formula	space group	case	theory	remark	result
gaseous Nb(NMe2)3⁺	-	cation of: tris(dimethylamido)niobium	ωB97M-V//ωB97X-D3(BJ)	-	lowest-energy spin multiplicity 2
non-bridging O bonded to one Hf near the a-HfO2/1L WSe2 interface	-	depth in a-HfO2 = 1.3 Å, relative to interface 1	HSE06+D3(BJ)	one site in one model; one charge is only metastable; this method missed its lab check	Fermi level at the 0/-1 charge-state crossover, relative to the monolayer WSe2 VBM -0.04 eV; transition level below conduction band of monolayer WSe2 (0/-1) 1.79 eV; defect level (0/-1) above E_V of a-HfO2 2.32 eV; thermodynamic transition level (0/-1), energy below the conduction band minimum of amorphous HfO2 3.24 eV
β-gallia	-	N–Ga complex (N_O–Ga_i), charge 0, on the O site with 3 Ga at 1.84 to 1.94 Å, atom: O with 3 Ga at 1.81 to 1.88 Å, 1.9 Å from the defect	r2SCAN	-	ground-state Bader charge of O -1.32 e; Bader charge difference Δq of O (defective minus pristine crystal) -0.02 e
ZnInGaO4 (indium gallium zinc oxide)	R3m	Fe interstitial (Fe_i)	r2SCAN	a lower state may be missing	unpaired electron count at charge +2 4; unpaired electron count at charge +1 3; local magnetic moment on the Fe atom in charge state +2, within its PAW sphere 3.53 μ_B; local magnetic moment on the Fe atom in charge state +1, within its PAW sphere 3.03 μ_B
a-Ta2O5 slab with 4.7 surface OH per nm²	-	reaction HfCp(OMe)3 → Hf(C5H5)(OMe)2* + OMe* (HfCp(OMe)3 = (cyclopentadienyl)trimethoxohafnium), 1.27 nm² of surface per supercell	r²SCAN+rVV10	not checked against measurements; one patch of a glass that a learned potential made; the slab has a lower form	ΔE_r for forming the adsorbed products from the non-interacting reactants, with the surface annealed -2.29 eV
Pd3P	Pnma	r2SCAN-relaxed structure, c < a < b	LAK	-	ρλ along the a axis at constant λ 16.5 ×10⁻¹⁶ Ω m²; (ρ₀λ)_b, constant mean free path 20.2 ×10⁻¹⁶ Ω m²; ρλ along the c axis at constant λ 17.2 ×10⁻¹⁶ Ω m²; ρ·λ (constant-MFP model, with ρ taken as 3/Tr σ) 17.8 ×10⁻¹⁶ Ω m²
gas-phase reaction e + GeH2Cl → GeHCl + H⁺ + 2e	-	-	CCSD(T)//ωB97X-D3(BJ)	not checked against measurements	thermodynamic threshold (T = 0 K) 15.51 eV
aqueous reaction Si(OH)2(OSiH3)(CH(CH3)2) + HF → SiF(OH)2(CH(CH3)2) + SiH3(OH)	-	undissociated species, c = 1 mol/L, pure H2O as implicit solvent only	DLPNO-CCSD(T)/CBS//B3LYP-D4 plus ωB97M-V/SMD solvation	checked against only a few measurements; the continuum hydrates HF too weakly	ΔG of reaction (25 °C) -30.0 kJ/mol